TiAlO3 [R3c] by BLYP (remark: doubtful: it includes the strain energy of another functional's geometry) -> formation energy -3.1 eV/atom